Calculated properties

r2SCAN+rVV10 predicts that La3Ag3Sb4 (space group I-43d, No. 220) has a calculated band gap of 0.67 eV.